Computed values

compound  symmetry  case  method  computed minimum direct band gap [eV]
WMo3SSe7  P3m1  at p = 1.5 GPa  HSE06+D3(BJ)  1.470
Hf2TiS5Se  Cm  uniaxially strained by +4.5% along [100], zero transverse strain  r²SCAN  0.727
AgCuZnSnTe4  I-4  in the unit cell of AgCuZnGeTe4  HSE06  0.509
YMoN3  Ama2  biaxial ε_∥ = -0.75%, (010) plane  HSE06  2.390
ordered Ga0.5Al0.5As  R3m  in the unit cell of GaAlP2  HSE06  1.383
SrMoO4  P4/nbm  -  vdW-DF  3.108
ordered InSe2.5S0.5  P1  [001] axis strained uniaxially by -1%  TASK  1.496
BaO2  Cmcm  -  DD-r2SCANH  5.990